With DFT-PBEsol, we obtain for BaAl2HfO6 (space group Imm2) (remark: doubtful: it includes the strain energy of another functional's geometry) a heat of formation of -2.99 eV/atom.